Computed values

Formula & Space group & System & Functional & Result & observed \\
\hline
cadmium chloride & R-3m & freestanding sheet, 2L & LDA & me* 0.38 m_e & - \\
GeSi2Sn & P3m1 & - & HSE06 & calculated energy band gap 0.16 eV & - \\
SeTeZn2 & R3m & - & HSE06 & calculated largest gap near EF 1.592 eV; calculated energy gap between occupied and unoccupied states 1.592 eV & ZnSe0.5Te0.5 (alloy, F-43m): band gap 2.12 eV \\
Cd2Te3Zn (100) & I-4m2 & 4.6 Å slab & PBE & γ_surf 0.17 J/m2 & - \\